Compound; Symmetry; Case; Theory; Remark; E_b (energy cost of separating the pair) for (V_Hf–H_i) (q = -5) formed from V_Hf (q = -4) + H_i (q = -1) [eV]
HfO2; Pca21; vacancy of Hf next to interstitial H; DFT (r2SCAN); "v_Hf–H_i(-5) may not be converged; v_Hf(-4) may not be converged; v_Hf can rearrange into a lower defect"; 0.18